DFT results

Task: estimate the r²SCAN+rVV10 result for a Pca2_1 ZrO2 (010) slab in vacuum (4 cation layers) (polar axis ∥ c, uncapped, with in-plane lattice relaxation, areas quoted as cut) (remark: not checked against measurements).
Answer: E_surf (mean of both faces) 2.0 J m-2, relative energy with the bulk monoclinic (P21/c) phase set to zero 890.2 meV per cation, bulk energy difference ΔE, parent phase minus monoclinic (P21/c) phase 34.8 meV per cation and vacuum-level difference ΔE_vac between the two sides (absolute value) 0.00 eV

Q: What does PBEsol on r²SCAN+rVV10 geometries give for a substrate-free Hf0.5Zr0.5O2 film 8 cation layers thick, cut parallel to the (001) plane of the tetragonal P42/nmc crystal (indices based on a 3.6 × 3.6 × 5.2 Å unit cell, layered Hf/Zr ordering, bare surfaces) (remark: not checked against measurements)?
A: The E_surf (mean of both faces) is 1.4 J m-2, the relative energy with the bulk monoclinic (P21/c) phase set to zero is 386.1 meV per cation, the bulk energy difference ΔE, parent phase minus monoclinic (P21/c) phase is 106.7 meV per cation and the vacuum-level difference ΔE_vac between the two sides (absolute value) is 0.00 eV.

Q: What does PBEsol on r²SCAN+rVV10 geometries give for a Pca2_1 HfO2 (101) slab in vacuum (8 cation layers) (Ps along c, 1×2 surface mesh, O²⁻ added to and removed from the positive and negative faces respectively, 1 each per 73 Å² cell) (remark: not checked against measurements)?
A: The E_surf (mean of both faces) is 1.8 J m-2, the relative energy with the bulk monoclinic (P21/c) phase set to zero is 565.6 meV per cation, the bulk energy difference ΔE, parent phase minus monoclinic (P21/c) phase is 60.0 meV per cation, the E(film with charges on its faces) − E(bare film), per charge pair is -1.719 eV and the vacuum level difference between the polar faces (positive minus negative) is 0.57 eV.